Calculated properties

Within RPBE on r²SCAN geometries, Fe on C's site in Ta2C in P-3m1 (remark: not checked against measurements) is found to have a solution energy of Fe relative to bulk Fe and diamond of 6.38 eV.

Within r2SCAN, an extra Ag atom in porous organosilicate glass (SiCOH) with two methyl groups to three Si (charge 0, mean over cells' lowest sites) (remark: not checked against measurements; the glass is a bond-switching model) is found to have an insertion energy relative to bulk Ag of 2.61 eV and a solution energy referenced to the isolated Ag atom of -0.26 eV.

Sn substituting for Sc in AlSc in No. 221 was studied in optB86b-vdW on r²SCAN geometries (remark: not checked against measurements; may not be converged with the cell's size), where its solution energy of Sn relative to bulk Sn and bulk Sc equals 1.47 eV.

Within DD-PBE0 on r²SCAN geometries, an additional Pb atom in organosilicate glass (SiCOH) with a 25% fraction of CH<sub>2</sub> bridging groups (defect charge 0, energetically preferred site of each cell, arithmetic mean over cells) (remark: not checked against measurements; the glass is a bond-switching model) is found to have a solution energy referenced to the isolated Pb atom of -0.47 eV.